Computed values

Task: estimate the DFT (PBEsol) result for a (110) slab of CaPtP [P2₁3, #198] (t_film = 8.7 Å).
Answer: work function 2.79 eV

Task: estimate the HSE06 hybrid DFT result for a (110) slab of RuCo₄Ni₃ [Pmm2, #25] (t_film = 10.1 Å) (remark: doubtful).
Answer: work function 4.65 eV

Task: estimate the DFT (PBEsol) result for the (010) surface of Ag2Al [Cm] (5.8 Å film).
Answer: work function 4.31 eV

Q: What does r2SCAN+SOC give for a (100) slab of LaPtPdAl₂ [P4/nmm, #129] (t_film = 4.4 Å)?
A: The work function is 2.94 eV.

Task: estimate the HSE06 hybrid DFT result for a (112̄0) slab of Ba₂Pt₆GaAs [R3̄m, #166] (t_film = 13.4 Å).
Answer: work function 4.25 eV

Q: What does TM give for a thin (010)-oriented layer of Mg₃In₂Ga (thickness ≈ 14 Å, indexed as {110} in the underlying tetragonal cell, Ge substituted for the outermost Ga)?
A: The work function is 3.77 eV.

Q: What does optPBE-vdW give for a (110) slab of Mg₂Y₃Au₂AgIn [Amm2, #38] (t_film = 7.7 Å)?
A: The work function is 3.60 eV.

Q: What does HSE12s give for a (110) slab of Ta₅Cu [C2/m, #12] (t_film = 12.8 Å)?
A: The work function is 3.84 eV.

Q: What does r2SCAN meta-GGA give for a (100) slab of CoAu₃Cu₂Sn₆ [C2/m, #12] (t_film = 13.0 Å)?
A: The work function is 4.72 eV.

Task: estimate the HSE06 hybrid DFT result for a (001) slab of ReAl₁₂ [Im3̄, #204] (t_film = 11.2 Å).
Answer: work function 3.96 eV

Q: What does DFT (PBEsol) give for a (110) slab of ZrCoNiSn [F4̄3m, #216] (t_film = 4.4 Å)?
A: The work function is 3.94 eV.

Task: estimate the r2SCAN+D3(BJ)-ATM result for a (100) slab of Y₂Pd₂Ga [P4/mbm, #127] (t_film = 11.2 Å).
Answer: work function 3.19 eV

Q: What does HSE06 hybrid DFT give for the (010) surface of CoCu5Al4 [C2/m] (7.9 Å film) (remark: doubtful)?
A: The work function is 4.68 eV.

Task: estimate the HSE06 hybrid DFT result for a (100) slab of CrB-type ScGa (t_film = 15.8 Å).
Answer: work function 3.80 eV

Task: estimate the DFT (PBEsol) result for a thin (100)-oriented layer of LaIrAl₃ (about 9 Å thick, with indium in place of the outermost aluminum).
Answer: work function 3.95 eV

Q: What does HSE06 hybrid DFT give for a (111) slab of IrRh₃ [Pm3̄m, #221] (t_film = 10.9 Å)?
A: The work function is 5.15 eV.

Q: What does DFT (PBEsol) give for a (100) slab of CeAu₄Zn₂ [I4/mmm, #139] (t_film = 3.5 Å)?
A: The work function is 4.81 eV.

Q: What does vdW-DF give for a (110) slab of Rh₅Pd [P4/mmm, #123] (t_film = 3.8 Å)?
A: The work function is 4.94 eV.

Task: estimate the HSE06 hybrid DFT result for a thin (100)-oriented layer of Ta₄N₅ (about 14 Å thick, with carbon in place of the outermost nitrogen) (remark: doubtful).
Answer: work function 3.64 eV

Task: estimate the DFT-LDA result for a (112̄0) slab of IrRh₂CoAl₄ [R3̄m, #166] (t_film = 10.4 Å).
Answer: work function 5.07 eV

Q: What does MS-PBEl give for a (100) slab of Ti₃B₄ [Immm, #71] (t_film = 7.6 Å)?
A: The work function is 3.82 eV.

Q: What does HSE06 hybrid DFT give for a (100) film of CaInN (about 11 Å thick (on the ordered crystal's own axes), with Tl for the outermost In)?
A: The work function is 3.24 eV.

Q: What does r2SCAN+D3(BJ) give for a (110) slab of Sc₄AgCu [P4/mmm, #123] (t_film = 9.1 Å)?
A: The work function is 3.32 eV.

Q: What does HISS give for a (110) slab of RhZnSn [F4̄3m, #216] (t_film = 6.4 Å)?
A: The work function is 4.47 eV.